Y-Zr compound YZr3 (space group No. 221) by r²SCAN -> volume 25 Å³ per atom
HfSi3O8 (space group No. 5) by PBEsol -> volume 18 Å³ per atom
Ti-Ta compound TiTa (space group No. 141) by PBEsol -> volume 17 Å³ per atom
ordered In0.5Ga0.5P0.75As0.25 (space group No. 160), +1% uniaxial strain along [0001] by GFN1-xTB (tight binding) -> volume 24 Å³ per atom
strontium scandium rhenium oxide (Sr2ScReO6) (space group No. 225), +0.75% biaxial strain in the (001) plane by PBEsol -> volume 13 Å³ per atom
Pt2PdNiGe4 (space group Pm), -1.5% uniaxial strain along [001] by PBE -> volume 16 Å³ per atom
titanium molybdenum silicide (TiMoSi2) (space group No. 25) by LDA -> volume 14 Å³ per atom
GeZnO2 (space group No. 26) by WC -> volume 15 Å³ per atom